| Crystal | Symmetry | Functional | Result |
|---|---|---|---|
| Sc2SiP | Cmcm, no. 63 | r²SCAN | unscreened free-carrier plasma energy ħω_p 3.01 eV; minimum unscreened plasma energy over polarizations 2.40 eV; lowest plasmon excitation energy 17.10 eV; total solar absorptance of an opaque surface 55 %; daylight transmission at 10 nm thickness 29 %; spectral width of the hyperbolic regime 0.00 eV |
| FrCoAmS3 | Cmcm, no. 63 | r2SCAN+rVV10 | minimum Co–S interatomic distance 2.27 Å; minimum Am–S interatomic distance 2.74 Å; minimum Fr–S interatomic distance 3.54 Å |